First-principles data

We ran r2SCAN meta-GGA on triclinic Ba4 O9 Pt3 (P1, triclinic) and found that its hole mass along the a-axis is 2.2 m_e and its hole mass along an axis tilted 2° from [011] is 28 m_e.
When Sr8Rh2N (C2/m) is calculated with r2SCAN+rVV10, the average Bader charge of Sr is 0.86 e, the average Bader charge of Rh is -2.44 e and the average Bader charge of N is -2.02 e.
We ran r2SCAN meta-GGA on hexagonal NiSb and found that its 3d-projected local density of states at the Fermi level per eV per nickel atom is 0.43, its 5s-projected local density of states at the Fermi level per eV per antimony atom is 0.071 and its 5p-projected local density of states at the Fermi level per eV per antimony atom is 0.31.
We ran r2SCAN meta-GGA on monoclinic Hf1 Ni1 Si2 Zr1 (C2/m, monoclinic) and found that its Bader volume averaged over Hf sites is 13.9 Å3, its Bader volume averaged over Zr sites is 14.9 Å3, its Bader volume averaged over Ni sites is 14.1 Å3 and its Bader volume averaged over Si sites is 17.9 Å3.
When monoclinic Cl4 Os1 Sc4 (C2/c, monoclinic) is calculated with r2SCAN + spin-orbit coupling, the valence-band spin-splitting energy is 0.00 meV, the spin-splitting parameter α of the valence band is 0.00 eV Å, the spin-splitting energy ΔE (CB) is 0.00 meV and the spin-splitting coefficient α_CB is 0.00 eV Å.
When orthorhombic Al9 La3 Zn2 (Immm, orthorhombic) is calculated with r2SCAN meta-GGA, the average volume per atom is 20.7 Å^3/atom.
When cubic K2NiFe(CN)6 is calculated with r2SCAN meta-GGA, the enthalpy of formation is -0.13 eV/atom.
We ran r2SCAN meta-GGA on monoclinic Hf1 S3 Sr1 (P21/m, monoclinic) and found that its hull distance is 65 meV atom⁻¹, its cohesive energy is 5.44 eV/atom, its density is 5.02 g/cm^3 and its formation energy with SOC is -2.030 eV/atom.
We ran r2SCAN meta-GGA on hexagonal Pt1 Sc1 Y1 (P-62m, hexagonal) and found that its C_abs/V of a small sphere in water (400–700 nm) is 19 μm²/μm³ and its C_abs/V of a small sphere in water (700–1350 nm) is 7.5 μm²/μm³.
When Sr2PbTe3 (Immm) is calculated with HSE06 hybrid DFT, the calculated band gap is 2.20 eV.
We ran r2SCAN meta-GGA on cubic Fe1 Rh1 Ru1 Ti1 (F-43m, cubic) and found that its wavelength at the reflectance minimum is 400 nm and its reflectance at the dip minimum is 58 %.
We ran r2SCAN meta-GGA on BaAu8Zn4 (I4/mmm) and found that its ⟨ε_2^inter⟩ (800–2500 nm) is 59.
We ran r2SCAN+rVV10 on Ca2Eu2BiAsO (I4mm) and found that its total magnetic moment per atom is 2.00 Bohr magnetons per atom.
When PbI2 (P-3m1) is measured, the refractive index is 2.8 (at 589 nm, in the basal plane) and the refractive index is 2.13 (at 589 nm, along c). When 4H-PbI2 is calculated with r2SCAN+rVV10 shifted to the HSE06 gap, the refractive index perpendicular to the c axis at 589 nm is 2.67 and the refractive index along the c axis at 589 nm is 2.61.
When monoclinic Li3 Na1 O6 Ti2 (C2/m, monoclinic) is calculated with HSE06 hybrid DFT, the calculated minimum vertical gap between the valence and conduction bands is 4.95 eV and the calculated band gap including spin-orbit coupling is 4.79 eV.
When monoclinic C12H12CoN10O2 (P21/c, monoclinic) is calculated with HSE06 hybrid DFT, the calculated band gap is 3.85 eV.
When rhombohedral Au2 Ge2 La1 Mg2 (R-3m, rhombohedral) is calculated with r2SCAN meta-GGA, the C_abs/V of a small sphere in water (400–700 nm) is 11 μm²/μm³ and the C_abs/V of a small sphere in water (700–1350 nm) is 5.2 μm²/μm³.
When tetragonal Co2 Fe1 Ni1 (P4/mmm, tetragonal) is calculated with r2SCAN meta-GGA, the interband contribution to ε_2 at 0.5 eV is 27, the interband contribution to ε_2 at 0.75 eV is 24, the interband contribution to ε_2 at 1 eV is 19, the interband contribution to ε_2 at 1.25 eV is 21, the interband contribution to ε_2 at 1.5 eV is 25 and the interband contribution to ε_2 at 2 eV is 24.
When hexagonal antiperovskite Ba3SbN is calculated with r2SCAN+rVV10, the electron density-of-states effective mass is 0.75 m_e, the effective density of states for electrons at T = 300 K is 1.6e+19 cm^-3, the energy separation to the next conduction band is 0.00 eV, the hole effective mass is 0.33 m_e, the hole DOS effective mass is 0.33 m_e and the N_V (300 K) is 4.8e+18 cm^-3.
We ran r2SCAN meta-GGA on monoclinic Al2 Fe1 Ru1 (P2/m, monoclinic) (remark: metallic, and in good metals electrons carry most of the heat) and found that its B/G is 1.66, its longitudinal speed of sound is 6.59 km/s, its v_t is 3.81 km/s, its mean sound velocity v_m is 4.23 km/s, its Debye characteristic temperature is 536 K and its minimum lattice thermal conductivity is 1.4 W m-1 K-1.
When tetragonal Nb1 Pd2 Ti1 (P4/mmm, tetragonal) is calculated with r2SCAN meta-GGA, the real part of the dielectric function at 633 nm is -12 and the imaginary part of the dielectric constant at a wavelength of 633 nm is 17.
When Ca2MgScSe4 (P2/m) is calculated with r2SCAN meta-GGA, the 3d-projected local density of states at the Fermi level per eV per calcium atom is 0.28, the 3d-projected local density of states at the Fermi level per eV per scandium atom is 1.76 and the 4p-projected local density of states at the Fermi level per eV per selenium atom is 0.034.
When tetragonal Ga2 Hf2 Mg1 (P4/mbm, tetragonal) is calculated with r2SCAN meta-GGA, the enthalpy of formation is -0.45 eV/atom.
When tetragonal Ag2 In6 Sr1 (P4/mmm, tetragonal) is calculated with r2SCAN meta-GGA, the Bader volume averaged over Sr sites is 21.3 Å3, the Bader volume averaged over Ag sites is 27.1 Å3 and the Bader volume averaged over In sites is 25.9 Å3.